Calculated properties

With PET-OMat-S (machine-learned potential), we obtain for Ta4MgC2As (P-6m2, hexagonal) a compression modulus of 139 GPa.